Calculated properties

We ran ωB97M-V//ωB97X-D3(BJ) on gaseous In(NHMe)3 (name: tris(methylamido)indium) (remark: not checked against measurements) and found that its ionization energy without geometry relaxation is 8.13 eV, its adiabatic ionization energy is 7.54 eV, its adiabatic EA is 0.53 eV and its vertical detachment energy of the anion is 1.32 eV. When interstitial H next to interstitial O in 4H-SiC (space group P63mc) (4H polytype, charge 0, spin 1/2, about C1 symmetry, nucleus: C with 4 Si at 1.83 to 1.87 Å, 1.83 Å from the atom with the most spin) is calculated with DD-PBE0 on HSE06 geometries (remark: this charge is never the stable one), the isotropic ¹³C hyperfine coupling constant is 33.6 MHz, the ¹³C anisotropic hyperfine parameter b (A∥ = a + 2b) is 0.59 MHz and the Voronoi spin population of the atom is 0.026 electrons. When eta-Nb3Ni2Si (crystal structure from r2SCAN) is calculated with r2SCAN+SOC, the product of bulk resistivity and electron mean free path, ρ₀λ, for constant mean free path is 29.1 ×10⁻¹⁶ Ω m². We ran LAK on r2SCAN geometries on a Ga atom (bonded to 4 O at 1.80 to 1.93 Å) in InGaZnO4 in a low-density amorphous state at 4.75 g/cm³ (defect-free quenched configuration #5) (remark: such values missed their lab check; a learned potential made the glass; the sign means little, as η is near 1) and found that its ⁷¹Ga quadrupole coupling constant (C_Q) is -22.9 MHz. When adsorbed Sb cluster of size n = 4 on Si(111) whose top Si atoms each carry one H (lowest-energy structure found, unreacted with the surface) is calculated with DFT-PBEsol (remark: the same calculation in r2SCAN+rVV10 missed its lab check; a cluster changed between flat and heaped in this method; the flat form isn't level), the E_bind per atom, free-atom reference (positive = stable) is 2.66 eV. We ran r2SCAN+rVV10 on a 4-monolayer-thick WS2 film stacked AbA/BcB/AbA/BcB from bottom to top (stacking sequence read from the bottom up, capital letters denote anions) (remark: not checked against measurements) and found that its projected weight of the lowest-energy conduction band state on layer 1 from the bottom is 15 %, its projected weight of the lowest-energy conduction band state on layer 2 from the bottom is 29 %, its projected weight of the lowest-energy conduction band state on layer 3 from the bottom is 42 % and its projected weight of the lowest-energy conduction band state on layer 4 from the bottom is 14 %. We ran optB88-vdW//r2SCAN+rVV10 on a full inhibitor layer of butyl(dimethylamino)dimethylsilane (bound by SiMe2(nBu)(NMe2) → SiC8H20N* + ½ H2) on clean copper (111) surface (1.48 nm² supercell, coverage of 1.3 molecules/nm²) (remark: r2SCAN+rVV10 missed its lab check on layers' densities and losses) and found that its mean ΔE_rxn per molecule is -0.43 eV and its reaction energy of putting back the most weakly held molecule is -0.55 eV. When the reaction O-ZnEt* + H2O → O-Zn(OH)* + C2H6 (co-reactant's ligand exchange; following O-H* + ZnEt2 → O-ZnEt* + C2H6; the grafted Zn is bonded to one O and one OH of the surface) on wurtzite-phase ZnO(0001) ALD starting surface with 5.6 bridging hydroxyls (OH) per nm² (periodic surface cell, 1.08 nm²) is calculated with r2SCAN+rVV10 (remark: the polar slab has an unscreened field), the Zn-O internuclear distance across the new bond in the optimized product structure is 1.95 Å.